DFT results

| Crystal | Symmetry | Case | Functional | Remark | Result |
|---|---|---|---|---|---|
| Ta2V4FeIr | Pm | - | GGA-PBEsol | - | density of states within about 0.4 eV of the Fermi level 0.803 states/eV per atom; shear modulus (Hill average) 115.8 GPa; Young's modulus (Hill average) 299.8 GPa; highest zone-centre vibration of the computed cell 363.1 cm⁻¹; energy of mixing from V6FeIr and Ta6FeIr in the Pm-3 structure 40.95 meV/atom; Poisson's ratio (Hill average) 0.294 |
| ScHfPt4Si2 | Amm2 | Ge substituting for Si (next to 3 Hf and 6 Pt), 12.5% Ge | GGA-PBEsol | - | density of states within about 0.4 eV of the Fermi level 0.335 states/eV per atom |
| Ba2CaTcO6 | I4/m | - | MS1 | - | density of states within about 0.4 eV of the Fermi level 0.540 states/eV per atom |
| YCo2P2 | P-3m1 | Bi substituting for P, 1 in 12 | GGA-PBEsol | - | density of states within about 0.4 eV of the Fermi level 0.674 states/eV per atom |
| Sc3RhIn3Sn2 | P31m | V_{Sn}^{×} defect, 27-atom cell | LDA | - | density of states within about 0.4 eV of the Fermi level 0.520 states/eV per atom |
| ScZnGa5 | P4/mmm | - | LDA | - | density of states within about 0.4 eV of the Fermi level 0.358 states/eV per atom |
| Sc2NiZn3 | R-3m | Sc_{Zn}^{×} defect, 24-atom cell | WC | - | density of states within about 0.4 eV of the Fermi level 0.842 states/eV per atom |
| Nb2RhCo | P4/mmm | neutral Nb-on-Co antisite, 32-atom cell | HSE06 | - | density of states within about 0.4 eV of the Fermi level 0.677 states/eV per atom |
| Nb3WO6 | P1 | neutral H interstitial, 30-atom cell | GGA-PBEsol | doubtful: it relaxed to a cell whose proportions differ from the given one's by over 8% | density of states within about 0.4 eV of the Fermi level 0.456 states/eV per atom |
| Y3AlN | Cmcm | - | GGA-PBEsol | - | density of states within about 0.4 eV of the Fermi level 0.729 states/eV per atom; shear modulus (Hill average) 50.56 GPa; Young's modulus (Hill average) 125.5 GPa; Poisson's ratio (Hill average) 0.241; longitudinal speed of sound in a polycrystal 5.551 km/s; transverse speed of sound in a polycrystal 3.243 km/s |
| Ba4Ge2O | P21/m | As_{Ge} defect (site 2 of 2), 25% As | GGA-PBEsol | - | density of states within about 0.4 eV of the Fermi level 0.423 states/eV per atom |
| T′-La2CuO4 | I4/mmm | Sc substituting for La, 1 in 10 | r²SCAN | - | density of states within about 0.4 eV of the Fermi level 0.127 states/eV per atom |
| ScPt7 | Fm-3m | - | optB88-vdW | - | density of states within about 0.4 eV of the Fermi level 0.956 states/eV per atom |
| Li5Y3 | Amm2 | - | GGA-PBEsol | - | density of states within about 0.4 eV of the Fermi level 1.062 states/eV per atom; shear modulus (Hill average) 13.98 GPa; Young's modulus (Hill average) 35.32 GPa; highest zone-centre vibration of the computed cell 343.4 cm⁻¹; Poisson's ratio (Hill average) 0.263; longitudinal speed of sound in a polycrystal 4.103 km/s |
| Sc7P3 | P63mc | V_{Sc}^{×} defect (site 1 of 3), 40-atom cell | OFR2 | - | density of states within about 0.4 eV of the Fermi level 0.950 states/eV per atom |
| Hf6TiN7 | R-3 | Ti_{Hf}^{×} defect, 28-atom cell | GGA-PBEsol | - | density of states within about 0.4 eV of the Fermi level 0.355 states/eV per atom |
| Nb6CN5 | P-6m2 | - | GGA-PBEsol | - | density of states within about 0.4 eV of the Fermi level 0.297 states/eV per atom |
| L10 NiPt | - | Mo_{Pt} defect, 1 in 16 | r²SCAN | - | density of states within about 0.4 eV of the Fermi level 1.043 states/eV per atom; spin polarisation near the Fermi level -48.48 %; largest spin moment on one atom 0.891 μB |
| CrFeAs | P-62m | Nb substituting for Cr, 1 in 9 | HSE06 | not the ground state | density of states within about 0.4 eV of the Fermi level 0.281 states/eV per atom; spin polarisation near the Fermi level -9.71 %; net spin moment of the cell 44.79 μB; largest spin moment on one atom 3.193 μB |
| RuPdNi2B2 | Fmm2 | - | r²SCAN | doubtful: the average over energy may be far from the value at the Fermi level itself, and can even change the other way | density of states within about 0.4 eV of the Fermi level 0.661 states/eV per atom |
| Co2ZrSi2 | I4/mmm | Cd_{Co} defect, 10% Cd | OFR2 | - | density of states within about 0.4 eV of the Fermi level 0.613 states/eV per atom |
| Ca3Cu4Si2 | C2/m | neutral Ca vacancy (13-fold site), 27-atom cell | vdW-DF3-opt2 | - | density of states within about 0.4 eV of the Fermi level 0.475 states/eV per atom |
| Sc6IrAg5 | Cmmm | - | HISS | - | density of states within about 0.4 eV of the Fermi level 0.507 states/eV per atom |
| Ti4ZnInO2 | P-6m2 | Pb substituting for Ti (site 1 of 2), 1 in 16 | r²SCAN | - | density of states within about 0.4 eV of the Fermi level 0.610 states/eV per atom |